Computed values

At the HISS level, intermetallic Li7Cu (space group #65) (at the lattice parameters of Ag7Cu) shows a calculated electronic band gap of 0.00 eV.
At the HSE06+D3 level, C2Cl4N3P (space group #63) ((001)-plane biaxial strain: +1%, cell clamped out of plane) shows a calculated electronic band gap of 4.99 eV.